Computed values

According to r²SCAN, interstitial Co in monoclinic HfO2 in P21/c (net spin 2 μB at charge +1 and 1 μB at charge 0, in a metastable form at charge +1) (remark: such barriers missed their lab check, and real ones can be far lower) has a classical electron capture barrier at charge +1 from the configuration coordinate diagram of 0.00 eV and a Marcus barrier for conduction-band electron capture by the +1 charge state of 0.00 eV.